the reaction Ti(C6H6)* → Ti* + C6H6* on Al-terminated γ-TiAl(110) | rev-vdW-DF2 | Ti-C distance in the transition state (breaking bond): 4.12 Å | magnitude of the transition state's imaginary frequency (rigid slab): 28 cm-1 | net Bader charge on the adsorbate in the transition state: 0.19 e | zero-point correction to the forward barrier: 0.00 eV
elementary step Ti(CH3)2* + H* → Ti(CH3)* + CH4* on C49-phase TiSi2(021) with Si termination (axis order a < c < b) | rev-vdW-DF2 (remark: the barrier may be far too high, as the path may not begin at the reactant's lowest pose; the path may not begin at the reactant's pose) | Ti-C distance in the transition state (breaking bond): 2.24 Å | C-H distance in the transition state (forming bond): 1.69 Å | magnitude of the transition state's imaginary frequency (rigid slab): 590 cm-1 | net Bader charge on the adsorbate in the transition state: 0.13 e | zero-point correction to the forward barrier: -0.07 eV